DFT results

- Cs<sub>2</sub>CrClBr<sub>5</sub> [I4mm, No. 107], -1.2% isotropic strain within the (001) plane: GGA-PBEsol DOS near E<sub>F</sub> (about ±0.2 eV) 0.956 states/eV per atom, spin polarization near the Fermi level 78.59 %, maximum spin magnetic moment on a single atom 2.152 Bohr magnetons, total energy per atom referenced to zero strain 0.140 meV per atom, avg. in-plane stress (+ = tension) -0.170 GPa